{"compound": "thortveitite-type Cr2P2O7", "method": "DFT (r2SCAN)", "distance of the first peak above the first inflection [eV]": 3.6}
{"compound": "monoclinic K2N2Cl", "space_group": "C2/m, monoclinic", "method": "DFT (r2SCAN)", "distance of the first peak above the first inflection [eV]": 0.5}
{"compound": "monoclinic KCu2H3P2O8F2", "space_group": "C2/m, monoclinic", "method": "DFT (r2SCAN)", "distance of the first peak above the first inflection [eV]": 1.0}